Computed values

otherwise H-covered Si(110), reaction SnH4(g) → SnH3* + H* (dissociative adsorption) at two bonded surface atoms (bare Si and bare Si), 1.25 nm² cell; RPBE//r²SCAN+rVV10 (remark: r2SCAN+rVV10 missed its lab check on barriers); activation barrier (from the adsorbed state) 0.08 eV; transition-state energy (relative to the separated reactants) 0.05 eV; reverse barrier 2.00 eV
a-HfO2 slab with 6.7 surface OH per nm², reaction O-[C3H9Si]* + Hf(OtBu)4 → O-Hf(OtBu)3* + [C3H9Si]OtBu (Hf(OtBu)4 = tetrakis(tert-butoxo)hafnium) at a full inhibitor layer of (dimethylamino)trimethylsilane (bound by SiMe3(NMe2) + H* → SiC3H9* + C2H7N; 2.5 per nm²), less one molecule per cell,, 1.19 nm² cell; rev-vdW-DF2//r²SCAN+rVV10 (remark: not checked against measurements; an unconfirmed saddle; crowded by its periodic images; one patch of a glass that a learned potential made); activation barrier (from the adsorbed state) 2.00 eV
clean Si(001)-(2×1) whose top two atomic layers are Ge, reaction SiHCl3(g) → SiHCl2* + Cl* (dissociative adsorption; the two halves go to the two atoms of one dimer) at whichever two nearby dimer atoms give the lowest path (bare Ge and bare Ge), 2.36 nm² cell; HSE06-D3(BJ)//r²SCAN+rVV10 (remark: r2SCAN+rVV10 missed its lab check on barriers); activation barrier (from the adsorbed state) 0.41 eV; transition-state energy (relative to the separated reactants) -0.14 eV; reverse barrier 1.71 eV; overall barrier (largest rise from any state to a later one) 0.41 eV
fluorosilicate glass (SiOF) with 7% F (modelled as Si36F8O68), reaction Si-O + NH3 → Si-NH2 + H-O of one molecule with one Si-O bond, at one 1.61 Å bond picked for a low transition state, with the attacked Si bonded to 1 F and 3 O, and the leaving O to 2 Si at an angle of 135° to the bond; r²SCAN on r²SCAN+rVV10 geometries (remark: barely checked against measurements; the glass is a bond-switching model; other bonds change too; probably about 0.2 eV too low, to judge by coupled cluster on molecules; includes the molecule's move from another atom, where it may react more easily); activation barrier (from the molecule's lowest state beside the bond) 1.12 eV